Compound	Case	Method	Remark	Band position with Morse anharmonic correction [cm-1]
hydroxylated α-cristobalite SiO₂(101) (single silanols, 4.9 OH/nm²)	band of the O-H stretch of hydrogen-bonded OH bonded to Si and Zr (one mode per cell) at the reacting site after the step O-SiMe3* + ZrCl4 → O-ZrCl3* + SiMe3Cl (earlier: SiMe3(NMe2) binds at O-H and loses NMe2 as HNMe2), simulation cell of 1.6 nm²	r2SCAN+rVV10	such values missed their lab check in r2SCAN+rVV10; the product may have lower forms; rough for a hydrogen-bonded group	3359